Calculated properties

Within r2SCAN, ordered Sc2Ge0.5Si0.5C (No. 187) is found to have a bulk elastic modulus of 110 GPa.
AgTaO3 (No. 167) was studied in r2SCAN, where its number of 4d electrons per silver atom in filled states equals 9.9, its DOS-weighted average of E − E_VBM over occupied Ag 4d states equals -1.25 eV, its number of 5d electrons per tantalum atom in filled states equals 2.3, its DOS-weighted average of E − E_VBM over occupied Ta 5d states equals -4.59 eV, its number of 2p electrons per oxygen atom in filled states equals 5.0 and its DOS-weighted average of E − E_VBM over occupied O 2p states equals -3.14 eV.
Within r2SCAN, Ba2Pd3AuGe4 (No. 115) is found to have a plasma energy ħω_p of 4.29 eV, a Fermi velocity vF (rms) of 5.49 ×10⁵ m/s, a product of electrical resistivity ρ and carrier mean free path λ of 15.5 ×10⁻¹⁶ Ω m², a plasma frequency along the direction where it is lowest of 2.50 eV, a maximum plasma frequency of 4.94 eV and a ρλ product along the best axis of 11.6 ×10⁻¹⁶ Ω m².
C10H11Br2CuNO5S (P-1) was studied in r²SCAN+rVV10, where its effective valence band density of states (300 K) equals 1.7e+20 per cm³, its VB1–VB2 splitting in the spin channel of the VBM equals 0.07 eV and its absolute energy difference between the majority- and minority-spin VBMs equals 0.06 eV.
Rb3Nd2TbO6 (No. 12) was studied in r2SCAN (remark: 4f levels left out), where its energy above the convex hull equals 4 meV atom⁻¹ and its calculated density equals 6.03 g/cm^3.
Within r²SCAN+rVV10, RbHIBr (Pm) is found to have a mean net atomic charge of Rb from Bader analysis of 0.85 e, a mean net atomic charge of H from Bader analysis of 0.20 e, a mean net atomic charge of I from Bader analysis of -0.56 e and a mean net atomic charge of Br from Bader analysis of -0.49 e.
Pd8Sb2Te (No. 12) was studied in HSE06, where its calculated bandgap energy equals 0.0 eV.
Sc6GaBi2 (No. 189) was studied in r2SCAN, where its total ms (with SOC) equals 5.88 μB per formula unit.